Calculated properties

[DFT (PBEsol)] rhombohedral BaCaPtAl [No. 160], K-on-Ba substitution, on 1 of 7 sublattice sites: electronic density of states near the Fermi level (within about 0.4 eV) = 0.851 states/eV per atom
[HSEsol+SOC] Sr2Sb2Te, slab cut parallel to the (101) plane, approximately 12 Å thick, indexed in the ordered unit cell, with As on the outermost Sb sites: electron affinity χ = 2.74 eV
[hybrid DFT (HSE06)] Ta6Mo5Co [Immm], (001) surface, 20.2 Å film: calculated band gap = 0.00 eV
[DFT (r2SCAN)] monoclinic CoAgCu [No. 12]: ΔE_f = 0.23 eV/atom
[r2SCAN+SOC] Ta2PdAl3 [P63/mmc], (10-10) surface, 4.5 Å film: E_vac − E_F = 4.36 eV
[r2SCAN+SOC] ScPd2Cu [I4/mmm]: calculated band gap = 0.00 eV
[HSE12s] monoclinic Ca2AgGaN(001) [No. 11], 14.7 Å thin film: electronic density of states near the Fermi level (within about 0.2 eV) = 0.286 states/eV per atom
[MACE-MPA-0 (machine-learned potential)] orthorhombic Mg2Ir3Zn3 [No. 38]: average volume per atom = 15.4 Å³/atom
[PET-MAD-S 1.6 (machine-learned potential)] trigonal Ti2NbRu6Al3 [No. 164]: ΔE_f = -0.86 eV/atom
[DFT (PBEsol)] rhombohedral Mg4Cu2Zn(0001) [No. 166], 21.1 Å thin film: E_vac − E_F = 3.35 eV
[DFT (PBEsol)] orthorhombic ZrPt4HgAu3 [No. 42] (remark: doubtful: the cell and its end members may not have kept one structure): energy of mixing ΔE_mix (reference states: ZrPt4Au4 and ZrPt4Hg4, both in space group I4/mmm) = -7.429 meV/atom
[DFT (PBEsol)] tetragonal Mg3Pt12Bi [No. 123]: electronic density of states near the Fermi level (within about 0.4 eV) = 0.661 states/eV per atom
[HSEsol] tetragonal Cs2SnCl4Br2(100) [No. 139], 3.8 Å thin film: calculated minimum direct energy gap = 3.897 eV
[HSE03] triclinic Fe6PdPt3Ni4 [No. 1] (remark: doubtful: the cells may be in different spin or electronic states, so their differences needn't come from the stated change): net magnetization = 1.70 Bohr magnetons per atom
[rVV10] orthorhombic InAl3P2As2 [No. 38], neutral vacancy on the Al sublattice (site 1 of 2), 32-atom supercell, elemental reference states (remark: doubtful: it includes the strain energy of another functional's geometry): formation enthalpy = 2.85 eV
[DFT (PBEsol)] orthorhombic Cs5HBr4 [No. 69], Se-on-Br substitution (site 2 of 2), on 1 of 12 sublattice sites: maximum local spin moment = 0.551 μB